amorphous SiO2 bearing 4.1 OH groups per square nanometer, N atom (in a molecule with no bond to the surface; bonded to 3 H; accepting an H bond from O, donating an H bond to O) of intact adsorbed NH3, adsorption density 0.69 nm⁻² / r2SCAN ΔSCF on r2SCAN+rVV10 geometries (remark: its lab check passed, but had no case like this; one small patch, and a learned potential made the glass; the surface is metastable, as it has a lower form) / core-level N 1s binding energy (from the vacuum level of the adsorbate-free surface, calibrated to one measured line): 405.66 eV
β-Si3N4(0001) slab terminated by 6.0 NH2 and 6.0 NH per square nanometer of surface, surface N atom (bonded to 2 H, and to S of the adsorbate; 1.5 Å above the adsorbate-free surface's top heavy atom) beside reacted atomic S (turned into H2NS (with NH2 from the slab, on Si)), adsorption density 0.67 nm⁻² / r2SCAN ΔSCF on r2SCAN+rVV10 geometries (remark: its lab check passed, but had no case like this; other products may be lower) / core-level N 1s binding energy (from the vacuum level of the adsorbate-free surface, calibrated to one measured line): 403.39 eV / core-level N 1s binding-energy shift (relative to the substrate's own line): 2.97 eV / initial-state part of the N 1s shift (relative to the substrate's own line): 2.25 eV / final-state (screening) part of the N 1s shift (relative to the substrate's own line): 0.72 eV
hydroxylated (-111) face of monoclinic-phase HfO2 bearing 2.3 terminal and 2.3 bridging OH groups per square nanometer, N atom (in C4H12HfN2; bonded to 2 C and Hf, and to Hf of the surface) of the adsorbed product of the step O-H* + O-Hf(NMe2)3* → (O)2Hf(NMe2)2* + HNMe2 (earlier: Hf(NMe2)4 binds at O-H and loses NMe2 as HNMe2), adsorption density 0.76 nm⁻² / r2SCAN ΔSCF on r2SCAN+rVV10 geometries (remark: its lab check passed, but had no case like this; the product may have lower forms) / core-level N 1s binding energy (from the vacuum level of the adsorbate-free surface, calibrated to one measured line): 403.06 eV
bare TiN(100), surface N atom (bonded to 5 Ti, and to C of the adsorbate; 0.4 Å above the adsorbate-free surface's top heavy atom) beside intact adsorbed tBuCOOH, coverage 0.86 per nm² / r2SCAN ΔSCF on r2SCAN+rVV10 geometries (remark: its lab check passed, but had no case like this; at best metastable, as a reacted form is lower) / core-level N 1s binding energy (from the Fermi level, calibrated to one measured line): 397.44 eV / core-level N 1s binding-energy shift (relative to the substrate's own line): 0.23 eV / initial-state part of the N 1s shift (relative to the substrate's own line): -0.06 eV / final-state (screening) part of the N 1s shift (relative to the substrate's own line): 0.29 eV
uncovered (0001) face of ruthenium, N atom (bonded to 2 H, and to 2 Ru of the surface) of intact adsorbed NH2, adsorption density 0.99 nm⁻² / PBEsol ΔSCF on r2SCAN+rVV10 geometries / core-level N 1s binding energy (from the Fermi level, calibrated to one measured line): 398.13 eV